Computed values

Compound  Symmetry  Case  Functional  Remark  Result  experimental value
SiO2  #141  -  MACE-MPA-0 (machine-learned potential)  -  total-energy difference E − E_P41212 265.5 meV/atom  -
AgH  #186  -  PBEsol  -  ρ 8.334 g/cm^3; ⟨d_NN⟩ 1.916 Å; a-axis lattice constant 3.149 Å; c lattice constant 5.052 Å; mean distance between the silver site and the 4 closest atoms 1.917 Å  -
YInO3  R3c  -  MACE-MPA-0 (machine-learned potential)  -  G_VRH 57.42 GPa; VRH Young's modulus 152.2 GPa; stiffness matrix element C11 244.6 GPa; stiffness matrix element C12 132.3 GPa; stiffness matrix element C13 97.39 GPa; stiffness matrix element C33 186.8 GPa  -
Ni21Pb2C6  #225  -  PBE  -  E_form 0.18 eV per atom  -
Al2GaAs3  #119  under biaxial strain of +3% in the (110) plane  LDA  -  a-axis lattice constant 3.988 Å; c lattice constant 17.39 Å; ρ 4.193 g/cm^3; ⟨d_NN⟩ 2.463 Å; minimum distance from Al to its nearest neighbors 2.462 Å; longest Al–neighbour distance in the first coordination sphere 2.466 Å  -
CaCu5-type LaCo5  #191  under biaxial strain of +2.4% in the (11-20) plane  PBEsol  -  total magnetic moment per atom 1.13 μB per atom  unstrained LaCo5 (CaCu5 type, P6/mmm): saturation moment per atom 1.18 μB (4.2 K)
cubic CaHfO3  -  -  r²SCAN  doubtful  directionally averaged hole effective mass (harmonic mean) 1.261 m0  -
SnPt2S3Se3  P3m1  +0.75% uniaxial strain along [11-20]  PBE0@PBE  -  calculated minimum direct band gap 1.996 eV  -